Within DFT (PBEsol), Y3CoO in P4/mbm (remark: without LO-TO splitting) is found to have a highest-frequency Γ mode without LO–TO splitting of 404 cm-1.
Within optB88-vdW, NiAgAs in No. 216 (remark: without LO-TO splitting) is found to have a highest-frequency Γ mode without LO–TO splitting of 213 cm-1.
Within DFT (PBEsol), K3GaH2F4 in No. 12 (remark: without LO-TO splitting) is found to have a highest-frequency Γ mode without LO–TO splitting of 1769 cm-1.
Within DFT (PBEsol), WCu2Al in No. 123 (remark: without LO-TO splitting) is found to have a highest-frequency Γ mode without LO–TO splitting of 307 cm-1.